tetragonal AlGa$_{3}$As$_{4}$ (No. 121), +2% uniaxial strain along [100] | DFT (PBEsol) | V/N 23.2 Å³ per atom
SnGe3Si2N8 (Pm) | r2SCAN meta-GGA | conduction-band effective mass 0.30 m_0
1T-hafnium(IV) sulfide, -3% biaxial strain in the (0001) plane | PBE+D3(BJ) | V/N 20.4 Å³ per atom
SiSn (Fm-3m), +1.5% biaxial strain in the (001) plane | r2SCAN meta-GGA | V/N 22.8 Å³ per atom
cubic VHgPb$_{3}$P$_{4}$ (No. 215) | DFT (PBEsol) | lattice parameter a 6.214 angstrom | crystallographic density D$_{x}$ 6.899 g cm⁻³ | mean distance to the closest neighbouring atom 2.547 angstrom | shortest V–X distance (X in the first shell) 2.239 angstrom | longest V–neighbour distance in the first coordination sphere 2.239 angstrom
trigonal HgPbS$_{2}$ (No. 156) | PBE+U | calculated E$_{g}$ 0.61 eV
BaFe2PbO6 (P4/mmm), on the lattice of SrFe2PbO6 | DFT (PBEsol) | average DOS within approximately ±0.2 eV of the Fermi level 0.241 states/eV per atom | spin polarisation near the Fermi level -12.01 % | maximum local spin moment 2.886 Bohr magnetons
rhombohedral In$_{2}$Au (No. 160) | DFT (PBE) | average DOS within approximately ±0.2 eV of the Fermi level 0.439 states/eV per atom | average Fermi velocity 10.65 10⁵ m/s